Within r²SCAN+rVV10, without spin-orbit coupling, over all directions, Be₂CdMg₂Te₅ [Cc] is found to have an electron effective mass of 0.54 m₀.

2H-CuYO₂ was studied in HSE06 with spin-orbit coupling where it matters, over all directions, where its electron effective mass equals 0.79 m₀.